Simulation summary

non-crystalline InGaZnO₄, O atom (bonded to 3 Ga and 1 Zn at 1.91 to 2.06 Å), non-defective cell, melt-quench realization 2 by LAK on r2SCAN geometries (remark: such values missed their lab check; a learned potential made the glass) => ¹⁷O quadrupolar coupling constant C_Q -2.74 MHz